DFT results

Task: estimate the r2SCAN result for Sc2C3N6 in C2/m, monoclinic.
Answer: mean Bader atomic volume of scandium 9.2 Å³, mean Bader atomic volume of carbon 5.2 Å³ and mean Bader atomic volume of nitrogen 14.4 Å³

Q: What does r2SCAN give for Np3YRb4O12 in Im-3m, cubic?
A: The nearest-neighbour bond length d(Np–O) is 2.01 Å, the nearest-neighbour bond length d(Y–O) is 2.29 Å and the nearest-neighbour bond length d(Rb–O) is 3.04 Å.

Task: estimate the r2SCAN+rVV10 result for La2AgBi in P4/mmm.
Answer: (ρλ)_max (worst transport axis) 24.3 ×10⁻¹⁶ Ω m² and spin polarization of the current -9 %

Q: What does r2SCAN give for SnK2Te3O12 in R-3m, rhombohedral?
A: The density of states effective mass for electrons is 0.32 m0, the effective density of states at the conduction band edge at 300 K is 4.5e+18 cm^-3, the energy separation to the next conduction band is 4.08 eV, the effective mass of a hole (m*h) is 3.6 m0, the hole DOS mass mdh is 9.9 m0 and the effective density of states at the valence band edge at 300 K is 7.9e+20 cm^-3.

Task: estimate the r2SCAN result for Cu3Ta14S24 in P1.
Answer: nearest-neighbour bond length d(Cu–S) 2.19 Å and nearest-neighbour bond length d(Ta–S) 2.44 Å

Task: estimate the r2SCAN result for Mg2Si5N8 in Cc, monoclinic.
Answer: energy spacing of the two uppermost valence bands 0.00 eV

Q: What does r2SCAN give for CaMgNi in Pnma?
A: The mean Bader atomic volume of calcium is 15.2 Å³, the mean Bader atomic volume of magnesium is 9.8 Å³ and the mean Bader atomic volume of nickel is 38.0 Å³.

Q: What does r2SCAN give for SrCuAsF in P4/nmm?
A: The shear modulus μ is 34.5 GPa, the modulus of elasticity in tension is 88.5 GPa, the Poisson ratio is 0.28, the ρ is 5.62 g/cm^3, the bulk modulus is 66.5 GPa and the AU is 0.66.

Task: estimate the r2SCAN+rVV10 result for C6HN2OS4 in Fdd2, orthorhombic.
Answer: size of the O NMR quadrupolar coupling CQ 9.61 MHz and highest nuclear quadrupole resonance frequency of oxygen 2.86 MHz

Task: estimate the r2SCAN result for Zn2Ag9La3 in Immm, orthorhombic.
Answer: zz component of the Zn electric-field-gradient tensor in its principal axis system 3.25 ×10²¹ V/m², Zn quadrupolar asymmetry parameter ηQ 0.46, size of the Zn NMR quadrupolar coupling CQ 9.58 MHz and highest nuclear quadrupole resonance frequency of zinc 2.77 MHz

Q: What does HSE06 give for Ta2PdSe4S2 in C2/m?
A: The calculated band gap with SOC is 0.00 eV.

Task: estimate the r2SCAN result for GaPdMg2 in P63/mmc, hexagonal.
Answer: interband part of Im ε(ω) at a photon energy of 0.5 eV 30, interband part of Im ε(ω) at a photon energy of 0.75 eV 31, interband part of Im ε(ω) at a photon energy of 1 eV 13, interband part of Im ε(ω) at a photon energy of 1.25 eV 10, interband part of Im ε(ω) at a photon energy of 1.5 eV 13 and interband part of Im ε(ω) at a photon energy of 2 eV 19

Task: estimate the r2SCAN result for Mg5Ga4 in C2/m.
Answer: (ρλ)_max (worst transport axis) 19.7 ×10⁻¹⁶ Ω m²

Q: What does r2SCAN give for AmK2F7 in C2/c, monoclinic?
A: The magnetisation μ0M is 0.31 T.

Task: estimate the r2SCAN result for GaNiSc in C2/m, monoclinic.
Answer: colour parameter L* 78, a* coordinate in CIELAB color space 0.00, b* 4 and C* value in CIELAB color space 4

Task: estimate the r2SCAN result for RhCr2Te4 in Fdd2, orthorhombic.
Answer: density of states at the Fermi level 0.34 per eV per atom

Q: What does r2SCAN give for OsUB4 in Cmmm, orthorhombic?
A: The shear modulus μ is 196 GPa, the modulus of elasticity in tension is 466 GPa, the Poisson ratio is 0.19, the ρ is 12.7 g/cm^3, the bulk modulus is 250 GPa and the AU is 0.13.

Task: estimate the r2SCAN result for La3AcH8 in Pm-3m.
Answer: per-atom electron population of the occupied Ac(5f) states 0.3, occupied Ac 5f band center relative to the Fermi level -3.26 eV, per-atom electron population of the occupied H(1s) states 1.1 and occupied H 1s band center relative to the Fermi level -4.24 eV

Task: estimate the r2SCAN+U result for SrNi2Ti2O7 in Fmm2.
Answer: mean Bader atomic volume of strontium 16.1 Å³, mean Bader atomic volume of nickel 8.4 Å³, mean Bader atomic volume of titanium 6.8 Å³ and mean Bader atomic volume of oxygen 12.2 Å³

Q: What does r2SCAN give for Fe2UGe2 in I4/mmm, tetragonal?
A: The heat of formation is -0.27 eV per atom.

Q: What does r2SCAN give for In2Cu4MnSc in P4/mmm, tetragonal?
A: The magnetisation μ0M is 0.38 T and the spin polarisation P(EF) is -19 %.

Task: estimate the r2SCAN result for Zr5Bi3P in P63/mcm.
Answer: PDOS(EF) of zirconium 4d orbitals per eV per atom of Zr 1.06, PDOS(EF) of bismuth 6s orbitals per eV per atom of Bi 0.039, PDOS(EF) of bismuth 6p orbitals per eV per atom of Bi 0.15 and PDOS(EF) of phosphorus 3p orbitals per eV per atom of P 0.20

Task: estimate the r2SCAN result for Al3FeSc3Si2 in P-62m, hexagonal.
Answer: slope of ln(magnetic moment) vs. ln(volume) 2.59 and bulk modulus 107 GPa

Task: estimate the r2SCAN result for banalsite (Al4BaNa2Si4O16) in Iba2, orthorhombic.
Answer: energy above hull (E_hull) 0.0 meV/atom, E_coh per atom 6.19 eV per atom and ρ 3.07 g/cm^3
As measured, Al4BaNa2Si4O16 (banalsite, Ibam) has a density of 3.092 g/cm³ (298 K, X-ray diffraction).

Q: What does r2SCAN+rVV10 shifted to the HSE06 gap give for C34H28CoN4O10 in P-1?
A: The calculated optical absorption onset relative to Eg is 0.06 eV, the energy at which direct absorption first reaches 10 per micrometre is 2.91 eV, the direct absorption coefficient at 589 nm is 0.00 per μm and the ideal solar cell efficiency for a 0.5 μm thick absorber with direct absorption only is 7.3 %.

Task: estimate the r2SCAN+U result for 2H-NiBaO3 in P63/mmc, hexagonal.
Answer: mean Bader atomic volume of barium 22.6 Å³, mean Bader atomic volume of nickel 6.5 Å³ and mean Bader atomic volume of oxygen 12.3 Å³

Q: What does r2SCAN give for GaNiDy3S7 in P63, hexagonal?
A: The mean Bader atomic volume of dysprosium is 15.5 Å³, the mean Bader atomic volume of nickel is 10.3 Å³, the mean Bader atomic volume of gallium is 11.4 Å³ and the mean Bader atomic volume of sulfur is 24.9 Å³.

Task: estimate the r2SCAN result for ZnRuSrP in P4/nmm, tetragonal.
Answer: interband part of Im ε(ω) at a photon energy of 3 eV 7.5 and interband part of Im ε(ω) at a photon energy of 5 eV 5.6

Task: estimate the r2SCAN result for Sn2Rh2Ti in Pmmn, orthorhombic.
Answer: nearest-neighbour bond length d(Rh–Sn) 2.62 Å and nearest-neighbour bond length d(Ti–Rh) 2.62 Å

Q: What does HSE06 give for BaAgSe2O6 in C2/c, monoclinic?
A: The calculated band gap is 2.23 eV.

Task: estimate the r2SCAN result for Cu2PO4 in P-1, triclinic.
Answer: average Bader charge of Cu 0.99 e, average Bader charge of P 3.87 e and average Bader charge of O -1.46 e

Q: What does r2SCAN+U give for MnNiZnO4 in P4122, tetragonal?
A: The energy above hull (E_hull) is 0.0 meV/atom and the ρ is 5.69 g/cm^3.